Calculated properties

Zr₂N₂Te (space group Cmcm, no. 63) | GGA-PBEsol | volume 16.3 Å³/atom
Ba₂ZnO₃ (space group C2/c, no. 15), As-on-O substitution (As_O) (site 1 of 4), on 1 of 12 sublattice sites | DSH (remark: doubtful: the run may have ended in a false, metastable or unconverged electronic or spin state) | calculated widest gap near the Fermi level 1.826 eV | net spin moment of the cell 0.000 μB | largest spin moment on one atom 0.001 μB